Calculated properties

trigonal Pd2Si [P31m], W_Pd defect (4-fold site), 1-in-18 replacement / DFT-r2SCAN / substitution energy: 3.07 eV
rhombohedral InCdAsS [R3m], Cu_Cd defect, 1-in-7 replacement / DFT-r2SCAN / substitution energy: 1.57 eV
PtNiSi [P4/nmm], Ge substituting for Si, 1 in 8 / MACE-MPA-0 (machine-learned potential) / substitution energy: 0.79 eV
monoclinic Ni7Sc3P4 [C2/m], Mn_Ni defect (site 2 of 4), 1-in-14 replacement / DFT-r2SCAN / substitution energy: 0.19 eV
hexagonal Ni2Ge [P6_3/mmc], Pt_Ni defect (14-fold site), 1-in-24 replacement / DFT-PBEsol / substitution energy: 0.09 eV
tetragonal IrCa4 [I4_1/amd], Ni_Ir defect, 1-in-6 replacement / DFT-r2SCAN / substitution energy: 1.36 eV
orthorhombic Co2Y7Te2 [Imm2], S_Te defect (8-fold site), 1-in-6 replacement / vdW-DF3-opt2 (remark: doubtful: it includes the strain energy of another functional's geometry) / substitution energy: -0.95 eV
tetragonal Ga2AgNb [P4/mmm], Ge_Ga defect, 1-in-16 replacement / r²SCAN+rVV10 / substitution energy: 0.54 eV
triclinic HgMgSe2 [P1], Zn_Hg defect (site 1 of 2), 1-in-8 replacement / r²SCAN+SOC (remark: doubtful: it includes the strain energy of another functional's geometry) / substitution energy: -1.04 eV
trigonal AgYS2 [P3m1], Cd_Ag defect, 1-in-9 replacement / DFT-r2SCAN / substitution energy: 0.89 eV
wurtz-stannite Cu2MgSiSe4, C_Se defect (site 3 of 3), 1-in-16 replacement / DFT-PBEsol / substitution energy: 3.60 eV
LaY2Ni4Zn2 [C2/m], Sc substituting for Y, 1 in 8 / AM05 (remark: doubtful: it includes the strain energy of another functional's geometry) / substitution energy: 0.01 eV
orthorhombic GaInPSb [I2_12_12_1], As_P defect, 1-in-8 replacement / DFT (LDA) (remark: doubtful: it includes the strain energy of another functional's geometry) / substitution energy: 0.06 eV
trigonal RuNa2F6 [P-31m], Cd_Na defect, 1-in-6 replacement / AM05 (remark: doubtful: it includes the strain energy of another functional's geometry) / substitution energy: 2.20 eV
bcc Ta, Cu_Ta defect, 1-in-32 replacement / PET-OMat-S (machine-learned potential) / substitution energy: 0.64 eV
Ca3AuAl3Ge2 [P31m], Pb substituting for Al, 1 in 9 / DFT-r2SCAN / substitution energy: 0.84 eV
monoclinic Y4PSe2S [P2/m], Cl_S defect, 1-in-4 replacement / DFT-PBEsol / substitution energy: 1.61 eV
monoclinic BaH4O2Br2 [C2/c], S_O defect, 1-in-16 replacement / r²SCAN+D3(BJ) / substitution energy: 3.20 eV
chalcopyrite InCuTe2, Fe_In defect, 1-in-8 replacement / r²SCAN+rVV10 / substitution energy: 1.32 eV
Ge9Si7 [Cm], Al substituting for Ge (site 8 of 9), 1 in 18 / DFT-r2SCAN / substitution energy: 0.57 eV
Hf2MnIr [Fm-3m], Co substituting for Ir, 1 in 8 / DFT-PBEsol / substitution energy: 1.33 eV
trigonal Ir2SrP2 [P3_2], Pt_Ir defect (site 2 of 2), 1-in-18 replacement / DFT-r2SCAN / substitution energy: 0.36 eV
tetragonal Sn2Mo [I4/mcm], Al_Sn defect, 1-in-16 replacement / r²SCAN-L (remark: doubtful: it includes the strain energy of another functional's geometry) / substitution energy: 0.16 eV
trigonal W2S2SeTe [P3m1], Po_Te defect (site 1 of 2), 1-in-8 replacement / DFT-HSE06 (remark: doubtful: it includes the strain energy of another functional's geometry) / substitution energy: 0.73 eV
PbGeTeO6 [P312], V substituting for Te, 1 in 6 / DFT-r2SCAN (remark: doubtful) / substitution energy: -2.99 eV
hexagonal SnAu2Ba2As [P-6m2], Ge_As defect, 1-in-4 replacement / r²SCAN+SOC (remark: doubtful: it includes the strain energy of another functional's geometry) / substitution energy: 1.05 eV
Ti5Ge [C2/m], Sc substituting for Ti (site 1 of 3), 1 in 30 / optB88-vdW (remark: doubtful: it includes the strain energy of another functional's geometry) / substitution energy: -0.04 eV
monoclinic Al2Sr3Ge4 [C2/m], Hg_Al defect, 1-in-6 replacement / DFT-r2SCAN / substitution energy: 0.64 eV
cubic InP [F-43m], Be_In defect, 1-in-16 replacement / DFT-PBEsol (remark: doubtful) / substitution energy: 0.58 eV
monoclinic Al6Co5 [C2/m], Ga_Al defect (12-fold site), 1-in-18 replacement / SevenNet-0 (machine-learned potential) / substitution energy: 0.36 eV
cubic InRuBa2O6 [Fm-3m], Hg_In defect, 1-in-4 replacement / DFT-PBEsol (remark: not the ground state) / substitution energy: 3.95 eV
tetragonal In2AgMnTe4 [I-42m], Re_Mn defect, 1-in-4 replacement / DFT-r2SCAN / substitution energy: 3.39 eV